First-principles data

| compound | symmetry | system | theory | remark | result |
|---|---|---|---|---|---|
| single Ga atom adsorbed on Cu(110) | - | - | RPBE | the same calculation in r2SCAN+rVV10 missed its lab check on metal adatoms | atomic adsorption energy with respect to the isolated atom (negative means binding) -2.763 eV |
| vitreous GeS₂ | - | reaction S-S + CH3OH → S-OCH3 + H-S of one molecule with one S-S bond, lowest found in a search over such bonds | PBE0-D3(BJ) on r²SCAN+rVV10 geometries | barely checked against measurements; a learned potential made the glass; probably about 0.2 eV too low, to judge by coupled cluster on molecules; a higher saddle may lie on the way | transition-state energy relative to the gas-phase molecule and pristine glass 2.28 eV |
| amorphous phase of In-Ga-Zn-O with 1:3:2 cation stoichiometry | - | O atom (bonded to 1 In, 2 Ga and 1 Zn; 3.66 Å from the defect) at interstitial H (charge -1; as H on metal; nearest metals Zn at 1.8 Å, In at 2.0 Å, Zn at 2.6 Å, Ga at 2.8 Å and Ga at 2.9 Å) | LAK on r²SCAN geometries | such values missed their lab check; a learned potential made the glass; usually not the lowest form at this charge | C_Q (e²qQ/h) of ¹⁷O -2.09 MHz |
| transition state for diffusion of O into the Ru/Si-terminated CsCl-type RuSi(110) surface | - | the most weakly bound atom of an adsorbed layer of 9.6 O atoms/nm² (7 per cell), with the others left on the surface, between its most stable site on the surface and that up to 2.15 Å deep | rev-vdW-DF2 | the layer reconstructs the surface, and other reconstructions may be lower; a whole plane shifted sideways, so it may depend on the slab's size; the saddle leads to a state with another adatom moved | height of the oxygen atom over the uppermost atoms of the pristine surface 0.21 Å; shortest d(O–Si) 1.76 Å; shortest d(O–Ru) 2.13 Å; distance from O to its nearest O neighbor in the adlayer 2.33 Å; Bader charge on O -1.47 e |
| elementary step CHCCHCCHC* + * → CHCCHCCH* + C* on Rh(100) | - | - | r²SCAN+rVV10//rev-vdW-DF2 | not checked against measurements | reaction energy with each species adsorbed separately -0.37 eV |
| amorphous phase of In-Ga-Zn-O with 3:1:1 cation stoichiometry | - | O atom (bonded to 3 In and 1 Ga; to 2 In and 1 Ga without the defect; 2.40 Å from the defect) at interstitial H (charge -1; as a hydroxyl; nearest metals Ga at 2.4 Å, Ga at 2.4 Å, In at 3.0 Å, In at 3.0 Å and Zn at 3.3 Å) | LAK on r²SCAN geometries | such values missed their lab check; a learned potential made the glass; metals trap two of the electrons, and in HSE06 such forms are almost never as stable as charge +1; includes a lasting rearrangement of the glass | C_Q (e²qQ/h) of ¹⁷O 2.85 MHz |
| α-cristobalite SiO₂(101) surface with 4.9 single silanol groups per nm² | - | Ta atom (bonded to 5 Br, and to O of the surface) of intact adsorbed TaBr5, coverage 0.61 per nm² | HSE06 ΔSCF on r²SCAN+rVV10 geometries | not checked against measurements; less sure for a transition metal in a compound | Ta 4f7/2 XPS peak shift in binding energy, referenced to Ta with 5 bonded Br neighbours in TaBr₅ vapour -0.79 eV |
| vapor-phase ligand metathesis of W(CH₃)₃F₃ with Al(CH₃)₃ giving W(CH₃)₄F₂ and Al(CH₃)₂F | - | - | PW6B95-D3(BJ)//ωB97X-D3(BJ) | not checked against measurements | singlet TS enthalpy at 298 K with respect to the isolated reactants (step 2 of 2) -75.8 kJ/mol |
| pristine β-Ga₂O₃(010) | - | surface O atom (bonded to H and 2 Ga; 0.1 Å below the adsorbate-free surface's top heavy atom) beside reacted HCOOH (split into CHO2 (on Ga) and H (on O)), coverage 0.73 per nm² | PBEsol ΔSCF on r²SCAN+rVV10 geometries | its lab check passed, but had no case like this; the surface is metastable, as it has a lower form; other products may be lower | O 1s core ionization energy (relative to the vacuum level of the surface with no adsorbate, calibrated using one experimental peak) 538.57 eV; O 1s BE shift from the substrate signal 2.15 eV |
| diamond-cubic Ge | Fd3̄m, #227 | substitutional Mn atom (MnGe), at the measured lattice, charge -1, spin 2, about Cs symmetry, nucleus: Mn with 4 Ge at 2.46 to 2.50 Å, part of the defect and with the most spin | r²SCAN on HSE06 geometries | - | spin-up minus spin-down electron count in the atom's Voronoi cell 4.253 electrons |
| elementary step MoO(acac)* → O* + Mo(acac)* over Mo(110) | - | acac: acetylacetonate | rev-vdW-DF2 | this method missed its lab check | intrinsic activation energy of the surface step, from the adsorbed reactant 0.96 eV |
| cubic Y2O3 | Ia-3 | Ge on Y's site next to Ge on Y's site, charge -1, spin 1/2, on the Y site with 6 O at a mean 2.28 Å and the Y site with 6 O at a mean 2.28 Å, about C1 symmetry, nucleus: O with 3 Y at 2.15 to 2.24 Å, 2.86 Å from the atom with the most spin | DD-PBE0 on HSE06 geometries | this charge is never the stable one | isotropic ¹⁷O hyperfine constant A_iso -56.5 MHz; anisotropic part b of the ¹⁷O hyperfine interaction (A∥ = a_iso + 2b) -13.7 MHz; ¹⁷O quadrupole coupling constant -1.88 MHz; spin-up minus spin-down electron count in the atom's Voronoi cell 0.101 electrons |
| hydroxylated alpha-phase Al₂O₃ (0001) with 15.3 × 10¹⁴ bridging OH groups per cm² | - | surface O atom (bonded to 2 Al, and to Al of the adsorbate; level with the adsorbate-free surface's top heavy atom; one of 2 alike) beside the adsorbed product of the step (O)2AlCl* + H2O → (O)2Al(OH)* + HCl (earlier: AlCl3 monomer binds at O-H and loses Cl as HCl, then the grafted group loses Cl as HCl to another O-H), coverage 0.73 per nm² | r²SCAN on r²SCAN+rVV10 geometries | the product may have lower forms | Q_Bader of O (ground state) -1.65 e; final-state partial charge on O from Bader analysis, including the charge of the core hole -0.92 e; max–min spread in initial-state O 1s chemical shifts among like atoms 0.08 eV |
| reaction Sc(Me-amd)Cp2* → Sc(CH3NC(CH3)NCH2)Cp2* + H* on Al/Sc-terminated Al3Sc(111) precovered with 2.0 Me-amd per nm² | - | 2.03 nm² cell, Me-amd: N,N'-dimethylacetamidinate | RPBE//rev-vdW-DF2 | the reactant is unbound in this method, so this means little | intrinsic activation energy of the surface step, from the adsorbed reactant 1.22 eV |
| clean Ru(0001) surface | - | C atom (bonded to 2 H and 2 C) of intact adsorbed Si(nPr)(OMe)3, coverage 0.63 per nm² | PBEsol ΔSCF on r²SCAN+rVV10 geometries | its lab check passed, but had no case like this | C 1s core-level binding energy (CLBE, Fermi-level reference, aligned to one measured peak) 284.78 eV |
| V_O+H near the interface of the HfO₂/SiO₂/Si(001) stack (model 2) | - | 0.8 Å into the amorphous SiO2 from interface 1, the upper (001) face of Si against SiO2 | HSE06 | one site in one model; not checked against measurements | H binding energy (positive if bound) relative to interstitial H 2.7 Å into amorphous SiO₂, Fermi level at the VBM of Si -1.16 eV; H dissociation energy to an interstitial site 2.7 Å into a-SiO₂, E_F at the silicon midgap (positive if bound) -1.16 eV |
| a-GaZnO (Ga:Zn = 1:1) | - | Zn atom (bonded to 3 O at 1.86 to 1.99 Å), defect-free, quenched sample 5 | HSE06 on r²SCAN geometries | such values missed their lab check; a learned potential made the glass | C_Q(⁶⁷Zn) 41.4 MHz |
| polar o-phase (Pca21) Hf₀.₅Zr₀.₅O₂ (001) film with 6 layers of metal ions and vacuum on both sides | - | polar axis c, Hf and Zr in alternate planes, 1×2 cell, with 2 × (OH⁻ added on the positive face and H⁺ added on the negative face), doped with 1 Mg for Hf and 1 O vacancy per 53 Å² cell, dopants in the outermost cation layer at the polarization's negative face | one-shot HSE06 on r²SCAN+rVV10 orbitals and geometries | the same calculation in r2SCAN+rVV10 missed its lab check; includes a lasting rearrangement of the host; the doped film is only metastable with the dopants in the middle; includes a rearrangement of a face with the dopants in the middle | Mg segregation energy relative to the central layer of the film, negative for favorable segregation -0.977 eV per Mg |
| bare AlN(10-10) | - | ordered monolayer of the phosphonic acid C10H6F17O3P (R-PO(OH)2 → RPO3H* + H*, R = 1H,1H,2H,2H-perfluorodecyl, H* on a surface anion), 2.16 molecules per nm², 1 per cell | optB88-vdW on rev-vdW-DF2 geometries | this kind of calculation missed its lab check; such changes were mostly too negative; protons moved, so the layer isn't quite the equation's product | work function change upon coating (vacuum level shift, no band bending) 1.37 eV |
| C interstitial near the nitrided SiO₂/4H-SiC interface on the polar faces | - | 0.6 Å into the amorphous SiO2 from interface 2, the C face, (000-1), of 4H-SiC against nitrided SiO2, bonded to 1 N + 1 O + 1 Si at charge +2, bonded to 1 N + 1 O + 2 Si at charge -2 | HSE06 | one site in one model; one charge is only metastable; includes a wider rearrangement of the stack; this method missed its lab check | E_t − E_v (+2/0), 4H-SiC -0.16 eV; thermodynamic charge-transition level ε(+2/0) below the conduction-band minimum of 4H-SiC 3.30 eV; (+2/0) charge transition level above the VBM of amorphous SiO₂ 2.11 eV; energy from the +2/0 transition level up to the amorphous SiO₂ CBM 5.36 eV; E_t − E_v (-1/-2), 4H-SiC 3.58 eV; thermodynamic charge-transition level ε(-1/-2) below the conduction-band minimum of 4H-SiC -0.45 eV |
| In₂O₃ | Ia3̄, #206 | bixbyite-type structure, in shear on (011) along [1-11], other stresses relaxed | RPBE | - | shear force per unit deformed area at 1.4% shear strain 0.79 GPa; shear force per unit deformed area at 3.5% shear strain 1.96 GPa; shear force per unit deformed area at 7% shear strain 3.88 GPa; shear force per unit deformed area at 10.5% shear strain 5.74 GPa; shear force per unit deformed area at 14% shear strain 7.45 GPa; shear force per unit deformed area at 17.5% shear strain 8.87 GPa |
| clean C54-TiSi₂(001) | - | F atom (bonded to Ti; one of 2 alike) of intact adsorbed TiF4, coverage 0.64 per nm² | PBEsol ΔSCF on r²SCAN+rVV10 geometries | not checked against measurements; the thin slab distorts; the surface is metastable, as it has a lower form | BE(F 1s) + Φ(adsorbate-free surface) − BE(F 1s, F bonded to Ti in TiF₄ gas) -4.96 eV |
| monoclinic HfO₂ | - | S-vacancy pair (SO–VO), on the O site with 3 Hf neighbours at a mean 2.08 Å and the O site with 3 Hf neighbours at a mean 2.08 Å, net spin 0 μB at charge +2 and 1 μB at charge +1, in a metastable form at charge +1 | DD-r²SCAN | it has rearranged away from the named sites; from an extrapolated curve; such barriers missed their lab check, and real ones can be far lower | electron capture barrier E_b (classical, CCD, initial charge state q = +2) 0.20 eV |
| bare Ag(111) surface | - | ordered monolayer of the carboxylic acid C7H5F9O2 (R-COOH → RCOO* + ½ H2, R = 1H,1H,2H,2H-perfluorohexyl), 2.78 molecules per nm², 1 per cell | BEEF-vdW on rev-vdW-DF2 geometries | this kind of calculation missed its lab check; such changes were mostly too negative | ΔWF upon coating 1.37 eV |